| Compound | Symmetry | Case | Method | Theoretical band gap [eV] | lab value |
|---|---|---|---|---|---|
| Hf2PtSe4Te2 | Cm | - | HSE06+D3 | 0.73 | - |
| IrNi3B2 | - | (100) film, about 11 Å thick ({111} on the underlying cubic axes), with Pd for the outermost Ir | GGA-PBEsol | 0.00 | - |
| beta-diboron trioxide | Cmc2_1 | (010) surface, 4.6 Å film | HSE | 8.20 | bulk B2O3 (amorphous): optical gap 7.2 eV (UV absorption edge) |
| thorium nitride iodide | P4/nmm | - | RS-DDH | 3.85 | - |
| Mg2V3O8 | C2/m | (100) surface, 4.9 Å film | HISS | 3.68 | - |
| RuPt3 | - | (110) film, about 10 Å thick ({100} on the underlying cubic axes), with Au for the outermost Pt | HSE | 0.00 | - |
| Al2SiS | I-42d | (110) surface, 11.7 Å film | r²SCAN | 0.95 | - |
| ZrTi3Ni4In2Sb2 | C2 | - | HSEsol | 0.58 | - |